First-principles data

Within r2SCAN, germanium replacing tantalum (GeTa) in CoTa2 (space group I4/mcm, No. 140) (site fraction 1/16) is found to have a DOS within ~0.4 eV of EF of 0.865 states/eV per atom.
Within r2SCAN, iridium replacing tin (IrSn) in distrontium stannate (space group Cmce, No. 64) (site fraction 1/4) is found to have an energy of substitution of 3.42 eV.
The (100) surface of Pt2Au3Ag2 (space group C2/m) (9.5 Å film) was studied in EAM (force field), where its surface energy per unit area equals 1.54 J/m^2.
Sb substituting for Se (next to 1 Cu, 2 Mn and 1 Rh) in CuMnRhSe4 (space group Imma) (1 in 16) was studied in PBEsol (remark: not the ground state), where its DOS within ~0.4 eV of EF equals 0.458 states/eV per atom, its spin polarization ratio near the Fermi energy equals -5.84 %, its M_tot per cell equals 10.96 μ_B and its highest spin moment of any atom equals 2.777 μ_B.
SrHf7C8 (space group P4/mmm) (far pair) was studied in rSCAN, where its DOS within ~0.4 eV of EF equals 0.273 states/eV per atom.
the (1 0 0) As2BaNiZn surface (space group I-4m2, No. 119) (t_film = 8.2 Å) was studied in r2SCAN, where its surface energy per unit area equals 0.69 J/m^2.
V8Ru (space group I4/mmm) was studied in r2SCAN, where its ΔHf equals -0.18 eV/atom.
Within PBEsol, Ca2Pb4S3Se3 (space group Pmmm, No. 47) is found to have a harmonic mean of the directional hole effective masses of 0.248 mₑ and a median optical transition energy E_med of 3.389 eV.
AsGe2Ni9 (space group P4/mmm, No. 123) was studied in optB88-vdW (remark: doubtful: the average over energy may be far from the value at the Fermi level itself, and can even change the other way), where its DOS within ~0.4 eV of EF equals 0.641 states/eV per atom.
the (1 0 1) LaPd4Sn2 surface (space group I4/mcm, No. 140) (t_film = 8.8 Å) was studied in r2SCAN, where its work function Φ equals 4.01 eV.
Mg4Se3SnTe2 (space group Cm, No. 8) was studied in HSE03, where its photon energy at which the absorption coefficient reaches 10 μm⁻¹ equals 2.187 eV, its reflectance (589 nm) equals 35.64 %, its refractive index n (λ = 589 nm) equals 3.940, its 589 nm extinction coefficient equals 0.289, its refractive index n (λ = 193 nm) equals 1.948 and its 193 nm extinction coefficient equals 2.170.
Within HSE06, magnesium replacing palladium (MgPd) in Cu3Au-type Cu3Pd (site fraction 1/8) is found to have an energy of substitution of 0.21 eV.
the (1 1 0) LaMg5Sr4 surface (space group P4/mmm, No. 123) (t_film = 11.5 Å) was studied in HSE06 (remark: doubtful: it includes the strain energy of another functional's geometry), where its surface energy per unit area equals 0.54 J/m^2.
A neutral vacancy on the strontium sublattice (VSr) in Sb2SrZn (space group I4/mmm, No. 139) (pure-element reservoirs, 40-atom supercell) was studied in PBEsol (remark: doubtful), where its E_form equals 3.19 eV.
AgGaSSe (space group I212121, No. 24) was studied in r2SCAN, where its unit-cell edge length a equals 5.766 Å, its lattice constant b equals 5.987 Å and its unit-cell parameter c equals 10.70 Å.
AgAu2Nb (space group R3m, No. 160) was studied in MACE-MPA-0 (machine-learned potential), where its bulk modulus B0 equals 125 GPa.
Manganese replacing copper (MnCu) in BCaCuNi3 (space group P6/mmm, No. 191) (site fraction 1/6) was studied in HSE06, where its DOS within ~0.4 eV of EF equals 0.253 states/eV per atom, its spin polarization ratio near the Fermi energy equals -0.96 %, its M_tot per cell equals 4.616 μ_B and its highest spin moment of any atom equals 4.278 μ_B.
Within HSE06, a neutral vacancy on the calcium sublattice (VCa) in CaS2Sc (space group R-3m, No. 166) (28 atoms/cell) is found to have a DOS within ~0.4 eV of EF of 0.317 states/eV per atom.
Ruthenium replacing iron (RuFe) in ferric fluoride (space group I41/amd, No. 141) (site fraction 1/8) was studied in HSE06, where its energy of substitution equals 3.31 eV.
HfTa5W6 (space group C2/m, No. 12) was studied in optB88-vdW, where its DOS within ~0.4 eV of EF equals 0.886 states/eV per atom.
Co4Sn6Y (space group I-42m, No. 121) was studied in PBEsol, where its ΔHf equals -0.32 eV/atom.
Within LDA, MgCdSSe (space group P3m1) is found to have a calculated min. direct gap of 1.436 eV.
Fe3SiZr2 (space group P63/mmc, No. 194) was studied in HSE06, where its magnetization M equals 0.87 μ_B/atom.
Within HISS, ordered Sn0.2Ge0.6Si0.2 (space group Cm, No. 8) is found to have a DOS within ~0.4 eV of EF of 0.015 states/eV per atom.